Calculated properties

DFT-PBEsol predicts that CaCuO2 (space group P4/mmm) has a mean density of states in a window of roughly ±0.4 eV centred on E$_{F}$ of 0.185 states/eV per atom.

DFT (r2SCAN) gives neutral C$_{\mathrm{i}}$ in Hf$_{2}$InN (space group P6$_{3}$/mmc, No. 194) (32-atom simulation cell) a mean density of states in a window of roughly ±0.4 eV centred on E$_{F}$ of 0.322 states/eV per atom.

DFT (r2SCAN) predicts that Au$_{\mathrm{Cu}}$ in Y$_{5}$CuTe$_{4}$ (space group I4/m, No. 87) (1/4 substitution) has a mean density of states in a window of roughly ±0.4 eV centred on E$_{F}$ of 0.505 states/eV per atom.

BEEF-vdW predicts that Zr$_{6}$C$_{3}$O$_{2}$ (space group C2/m, No. 12) has a mean density of states in a window of roughly ±0.4 eV centred on E$_{F}$ of 0.312 states/eV per atom.

DFT (LDA) predicts that neutral V$_{\mathrm{Bi}}$ in BiAs$_{3}$ (space group R$\bar{3}$m, No. 166) (32-atom simulation cell) has a mean density of states in a window of roughly ±0.4 eV centred on E$_{F}$ of 0.302 states/eV per atom.

DFT (r2SCAN) gives a neutral Au-on-Sn antisite (site 4 of 4) in Au3Cu5Sn8 (space group P-3m1) (48-atom cell) a mean density of states in a window of roughly ±0.4 eV centred on E$_{F}$ of 0.327 states/eV per atom.

r2SCAN+SOC predicts that Ti substituting for V in NbVW2 (space group F-43m) (1 in 8) has a mean density of states in a window of roughly ±0.4 eV centred on E$_{F}$ of 0.895 states/eV per atom.

hybrid DFT (HSE06) gives Al$_{\mathrm{Si}}$ (4-fold site) in RuPdSi$_{4}$ (space group R$\bar{3}$m, No. 166) (Al doping level: 25%) a mean density of states in a window of roughly ±0.4 eV centred on E$_{F}$ of 0.401 states/eV per atom.